{"compound": "freestanding (001)-oriented antipolar Pbca HfO₂ thin film with a thickness of 6 cation layers", "system": "planes indexed in a 10.0 × 5.2 × 5.0 Å lattice, strained by -1.5% along both in-plane axes, bare surfaces", "method": "one-shot HSE06 on r2SCAN+rVV10 orbitals and geometries", "remark": "not checked against measurements; it may have no barrier to the lower form; only metastable", "surface energy γ (mean of both faces, relative to the equally strained crystal) [J/m2]": 1.80, "energy relative to the unstrained bulk monoclinic (P21/c) phase [meV per cation]": 555.6}